{"formula": "heavily doped InGaZnO₄ (R3m) in which 1.4×10²¹ manganese atoms per cm³ replace 11.1% of the zinc atoms", "case": "layered Ga/Zn ordering, periodically repeated neutral impurities, r2SCAN lattice of the pure host crystal, spin-orbit coupling not included", "xc": "TASK on r2SCAN geometries", "remark": "not checked against measurements; the valence band edge is ill-defined", "calculated mean energy of the second-lowest majority-spin Mn d level in the gap above the valence band edge [eV]": 1.06, "calculated bottom of the second-lowest majority-spin Mn d level in the gap (above the valence band edge) [eV]": 1.01, "calculated top of the second-lowest majority-spin Mn d level in the gap (above the valence band edge) [eV]": 1.12, "filling of the second-lowest majority-spin Mn d level in the gap [%]": 100, "share on Mn of the second-lowest majority-spin Mn d level in the gap [%]": 65}